| formula | space group | method | result |
|---|---|---|---|
| Ru8GeSi7 | P4/mmm | GGA-PBEsol | C33 510.9 GPa; C44 76.91 GPa; Poisson's ratio (Voigt–Reuss–Hill average) 0.320 |
| HfPt2S6 | R-3 | rVV10 | C33 34.12 GPa; C44 12.29 GPa; Poisson's ratio (Voigt–Reuss–Hill average) 0.281 |
| Y2SiS | I41/amd | HSE | C33 176.3 GPa; C44 40.29 GPa; Poisson's ratio (Voigt–Reuss–Hill average) 0.213; vL (polycrystal) 5.953 km/s; transverse wave speed cT in a polycrystalline solid 3.595 km/s; Debye temperature ΘD from the average sound velocity 415.4 K |
| Ta5Rh | P4/mmm | GGA-PBEsol | C33 308.3 GPa; C44 80.12 GPa; Poisson's ratio (Voigt–Reuss–Hill average) 0.366; vL (polycrystal) 4.367 km/s; transverse wave speed cT in a polycrystalline solid 2.009 km/s; Debye temperature ΘD from the average sound velocity 262.5 K |
| ordered Hf0.5Zr0.5N | P-6m2 | GGA-PBEsol | C33 562.6 GPa; C44 130.3 GPa; Poisson's ratio (Voigt–Reuss–Hill average) 0.248; vL (polycrystal) 6.814 km/s; transverse wave speed cT in a polycrystalline solid 3.945 km/s; Debye temperature ΘD from the average sound velocity 576.2 K |
| Sc3BiTe2 | I4/mmm | GGA-PBEsol | C33 166.8 GPa; C44 19.79 GPa; Poisson's ratio (Voigt–Reuss–Hill average) 0.286; vL (polycrystal) 4.142 km/s; transverse wave speed cT in a polycrystalline solid 2.267 km/s; Debye temperature ΘD from the average sound velocity 257.3 K |
| La2Pt3NiIn2 | P3m1 | GGA-PBEsol | C33 118.2 GPa; C44 39.41 GPa; Poisson's ratio (Voigt–Reuss–Hill average) 0.339; vL (polycrystal) 3.584 km/s; transverse wave speed cT in a polycrystalline solid 1.770 km/s; Debye temperature ΘD from the average sound velocity 214.9 K |
| BeCd2HgTe4 | I-42m | r²SCAN | C33 60.70 GPa; C44 24.40 GPa; E_mix (ref. BeCd3Te4 and BeHg3Te4, both I-42m) 0.595 meV atom⁻¹; Poisson's ratio (Voigt–Reuss–Hill average) 0.318; vL (polycrystal) 3.336 km/s; transverse wave speed cT in a polycrystalline solid 1.722 km/s |